Calculations on monoclinic Sn4Ge3 (C2/m) with PW91 yield an electronic density of states near the Fermi level (within about 0.2 eV) of 0.467 states/eV per atom.
With DFT-PBEsol, we obtain for trigonal Co5Pt2Cu (P3m1) (+1.5% equibiaxial strain in (0001)) an electronic density of states near the Fermi level (within about 0.2 eV) of 0.928 states/eV per atom, a spin polarization P close to the Fermi level of -62.61 %, a largest single-site spin moment (m_max) of 1.867 μ_B and an avg. in-plane stress (+ = tension) of 6.508 GPa.
Calculations on trigonal ZnAl2CSi (P3m1) (at p = 3 GPa) with DFT-PBE yield an electronic density of states near the Fermi level (within about 0.2 eV) of 0.246 states/eV per atom.
With rev-vdW-DF2, we obtain for trigonal PbGe2C (P3m1) (-2% equibiaxial strain in (0001)) an electronic density of states near the Fermi level (within about 0.2 eV) of 0.444 states/eV per atom, a mean magnitude of the group velocity on the Fermi surface of 5.661 10⁵ m/s and an avg. in-plane stress (+ = tension) of -4.467 GPa.
Calculations on rhombohedral IrAl3 (R-3m) (-0.8% uniaxial deformation along [1-100]) with vdW-DF-cx yield an electronic density of states near the Fermi level (within about 0.2 eV) of 0.398 states/eV per atom, an energy difference ΔE with respect to the unstrained lattice of 0.548 meV per atom and an applied uniaxial stress (σ > 0 for tension) of -1.538 GPa.
With DFT-r2SCAN, we obtain for orthorhombic Fe2PdPt3Ni2 (Cmmm) an electronic density of states near the Fermi level (within about 0.2 eV) of 0.597 states/eV per atom, a spin polarization P close to the Fermi level of -57.05 % and a largest single-site spin moment (m_max) of 3.412 μ_B.
With DFT (LDA), we obtain for V3S4Se2 (P-3m1) (remark: doubtful) an electronic density of states near the Fermi level (within about 0.2 eV) of 0.758 states/eV per atom.
Calculations on hexagonal LaRu3Si2 (P6/mmm) (at p = 12 GPa) with DFT-PBE yield an electronic density of states near the Fermi level (within about 0.2 eV) of 0.865 states/eV per atom.
With WC, we obtain for Li2InSn (Fm-3m) (at 2 GPa) (remark: doubtful) an electronic density of states near the Fermi level (within about 0.2 eV) of 0.271 states/eV per atom and a mean magnitude of the group velocity on the Fermi surface of 11.53 10⁵ m/s.
Calculations on CuSn (P6/mmm) with DFT-PBEsol yield an electronic density of states near the Fermi level (within about 0.2 eV) of 0.397 states/eV per atom.
Calculations on BaTl2 (P63/mmc) (+1.5% biaxial strain in the (0001) plane) with DFT-PBEsol (remark: doubtful) yield an electronic density of states near the Fermi level (within about 0.2 eV) of 0.187 states/eV per atom.
With DFT-PBEsol, we obtain for hexagonal Ag3Cu3Sn2 (P-6m2) (+2.4% strain along [1-100], no Poisson relaxation) an electronic density of states near the Fermi level (within about 0.2 eV) of 0.266 states/eV per atom, an energy difference ΔE with respect to the unstrained lattice of 3.854 meV per atom and an applied uniaxial stress (σ > 0 for tension) of 3.168 GPa.
Calculations on fcc Pd with DFT-PBEsol yield an electronic density of states near the Fermi level (within about 0.2 eV) of 2.127 states/eV per atom, a mean magnitude of the group velocity on the Fermi surface of 2.997 10⁵ m/s, a Voigt–Reuss–Hill shear modulus of 53.13 GPa, a Young's modulus (Voigt–Reuss–Hill average) of 146.8 GPa, a Poisson's ratio (Hill) of 0.381 and an isotropic aggregate V_P of 4.767 km s⁻¹. In experiments on Pd (Fm-3m), the shear modulus is 43 GPa (polycrystal), the Young's modulus is 117 GPa (fcc), the Poisson's ratio is 0.39 (fcc, 298 K, annealed) and the longitudinal speed of sound is 4540 m/s (fcc, 293 K).
Calculations on orthorhombic Hg2SSe (Amm2) with rev-vdW-DF2 yield an electronic density of states near the Fermi level (within about 0.2 eV) of 0.385 states/eV per atom and a mean magnitude of the group velocity on the Fermi surface of 5.869 10⁵ m/s.
With DFT-PBEsol, we obtain for hexagonal Hf4Zn3 (P6/mmm) an electronic density of states near the Fermi level (within about 0.2 eV) of 0.919 states/eV per atom.
Calculations on rhombohedral Zr2CN (R-3m) with DFT-PBEsol yield an electronic density of states near the Fermi level (within about 0.2 eV) of 0.256 states/eV per atom and a mean magnitude of the group velocity on the Fermi surface of 8.052 10⁵ m/s.